DFT results

ruthenium (Ru) in P6_3/mmc, migration of a substitutional Rh impurity atom into a neighboring V_Ru, 2.64 Å hop along (0.33, 0.67, 0.5) in fractional coordinates by RPBE (remark: not checked against measurements) => saddle-point energy relative to the initial state 2.11 eV
Ta in Im-3m, jump of one solute Cu atom into a neighboring Ta vacancy, 2.86 Å jump with fractional vector 0.5, 0.5, 0.5 by RPBE (remark: not checked against measurements) => saddle-point energy relative to the initial state 0.65 eV
Rh2Si in Pnma, exchange of a host Si atom with a neighboring Si vacancy, 3.5 Å hop along (0.45, -0.5, 0.21) in fractional coordinates by RPBE (remark: not checked against measurements) => saddle-point energy relative to the initial state 2.87 eV
tungsten (W) in Im-3m, migration of a substitutional Co impurity atom into a neighboring V_W, 2.74 Å hop along (0.5, 0.5, 0.5) in fractional coordinates by RPBE (remark: not checked against measurements) => saddle-point energy relative to the initial state 0.76 eV
Al3Hf in I4/mmm, jump of one host Al atom into a neighboring Al vacancy, 2.96 Å jump with fractional vector 0, -0.5, 0.25, from the 2b Al site to the 4d Al site, D022 structure by GGA-PBEsol (remark: not checked against measurements) => saddle-point energy relative to the initial state 0.74 eV, energy barrier for the reverse jump 1.17 eV
Al3Pd2 in P-3m1, exchange of a host Al atom with a neighboring Al vacancy, Al(1a) → Al(2d) jump, d = 3.05 Å, fractional displacement (0.33, 0.67, -0.35) by r²SCAN (remark: not checked against measurements) => saddle-point energy relative to the initial state 0.74 eV, energy barrier for the reverse jump 1.13 eV
aluminum (Al) in Fm-3m, migration of a substitutional Cr impurity atom into a neighboring V_Al, 2.83 Å hop along (0, 0.5, 0.5) in fractional coordinates by RPBE (remark: not checked against measurements) => saddle-point energy relative to the initial state 1.06 eV
Au in Fm-3m, jump of one solute Mo atom into a neighboring Au vacancy, 2.92 Å jump with fractional vector 0, 0.5, 0.5 by GGA-PBEsol (remark: not checked against measurements; sensitive to the k-points; not relaxed in its magnetic state; may depend on the cell's size) => saddle-point energy relative to the initial state 1.27 eV
titanium disilicide (TiSi2) in Cmcm, exchange of a host Si atom with a neighboring Si vacancy, 3.13 Å hop, Δr = (0.5, -0.19, 0) in fractional coordinates, Si 4c site (NN Si, 2.38 Å) → Si 4c site (NN Si, 2.51 Å) by GGA-PBEsol (remark: not checked against measurements) => saddle-point energy relative to the initial state 1.55 eV, energy barrier for the reverse jump 1.71 eV
Al3Zr in I4/mmm, jump of one host Zr atom into a neighboring Zr vacancy, 4.09 Å jump with fractional vector 0, 0, -0.24, D023 structure by RPBE (remark: not checked against measurements; may depend on the cell's size; the crystal distorts easily, so it may depend on the cell; another atom leaves its site on the way) => saddle-point energy relative to the initial state 5.63 eV
AlHf in Cmcm, exchange of a host Al atom with a neighboring Al vacancy, 3.25 Å hop along (1, 0, 0) in fractional coordinates by GGA-PBEsol (remark: not checked against measurements) => saddle-point energy relative to the initial state 1.48 eV
AlCu in C2/m, exchange of a host Cu atom with a neighboring Cu vacancy, Cu(4i) → Cu(4i), d = 2.62 Å, jump vector (0.13, -0.5, -0.01) in units of a, b, c, β = 125°, nearest neighbor Al at 2.38 Å from the initial site and 2.49 Å from the final site by GGA-PBEsol (remark: not checked against measurements) => saddle-point energy relative to the initial state 1.32 eV, energy barrier for the reverse jump 1.19 eV
pentamolybdenum trisilicide (Mo5Si3) in I4/mcm, exchange of a host Mo atom with a neighboring Mo vacancy, migration between symmetry-equivalent Mo sites at Wyckoff position 16k, jump length 2.72 Å, vector (0.2, -0.2, 0) in lattice coordinates by r²SCAN (remark: not checked against measurements) => saddle-point energy relative to the initial state 2.38 eV
molybdenum (Mo) in Im-3m, migration of a substitutional Pd impurity atom into a neighboring V_Mo, 2.73 Å hop along (0.5, 0.5, 0.5) in fractional coordinates by GGA-PBEsol (remark: not checked against measurements) => saddle-point energy relative to the initial state 0.74 eV
iridium (Ir) in Fm-3m, exchange of a host Ir atom with a neighboring Ir vacancy, 2.72 Å hop along (0, 0.5, 0.5) in fractional coordinates by r²SCAN (remark: not checked against measurements) => saddle-point energy relative to the initial state 2.67 eV
AlOs in Pm-3m, exchange of a host Os atom with a neighboring Os vacancy, 3 Å hop along (1, 0, 0) in fractional coordinates by RPBE (remark: not checked against measurements) => saddle-point energy relative to the initial state 2.67 eV
Al3Cu2 in P-3m1, exchange of a host Al atom with a neighboring Al vacancy, Al(1a) → Al(2d) jump, d = 2.94 Å, fractional displacement (0.33, 0.67, 0.35) by RPBE (remark: not checked against measurements) => saddle-point energy relative to the initial state 0.34 eV, energy barrier for the reverse jump 0.60 eV
trimolybdenum silicide (Mo3Si) in Pm-3n, exchange of a host Mo atom with a neighboring Mo vacancy, 2.44 Å hop along (0, 0, 0.5) in fractional coordinates by RPBE (remark: not checked against measurements) => saddle-point energy relative to the initial state 1.29 eV
silver (Ag) in Fm-3m, migration of a substitutional Ir impurity atom into a neighboring V_Ag, 2.9 Å hop along (0, 0.5, 0.5) in fractional coordinates by r²SCAN (remark: not checked against measurements) => saddle-point energy relative to the initial state 1.30 eV
Cu in Fm-3m, jump of one solute In atom into a neighboring Cu vacancy, 2.53 Å jump with fractional vector 0, 0.5, 0.5 by GGA-PBEsol (remark: not checked against measurements) => saddle-point energy relative to the initial state 0.37 eV
Al8Mo3 in C2/m, jump of one host Mo atom into a neighboring Mo vacancy, 3.63 Å jump with fractional vector 0, -1, 0, from the 4i Mo site to an equivalent one, cell with β = 101° by r²SCAN (remark: not checked against measurements) => saddle-point energy relative to the initial state 6.42 eV
dihafnium silicide (Hf2Si) in I4/mcm, exchange of a host Hf atom with a neighboring Hf vacancy, 3.3 Å hop along (-0.31, 0, -0.5) in fractional coordinates by r²SCAN (remark: not checked against measurements) => saddle-point energy relative to the initial state 3.25 eV
AlAu in P2_1/m, exchange of a host Au atom with a neighboring Au vacancy, jump from Au site 2e (nearest neighbor Al at 2.61 Å) to Au site 2e (nearest neighbor Al at 2.59 Å), distance 3.1 Å, vector (-0.12, 0, -0.48) in fractional coordinates, β = 92° by r²SCAN (remark: not checked against measurements) => saddle-point energy relative to the initial state 1.30 eV, energy barrier for the reverse jump 1.19 eV
rhodium (Rh) in Fm-3m, migration of a substitutional Mn impurity atom into a neighboring V_Rh, 2.69 Å hop along (0, 0.5, 0.5) in fractional coordinates by r²SCAN (remark: not checked against measurements) => saddle-point energy relative to the initial state 0.95 eV